According to r²SCAN+rVV10, Pa2Br8Cl (space group C2/m) has a V_zz(Cl) of 10.3 ×10²¹ V/m², a Cl-site field-gradient asymmetry parameter of 0.38, a Cl NQCC (absolute value) of 20.3 MHz and a highest NQR transition frequency for Cl of 10.4 MHz.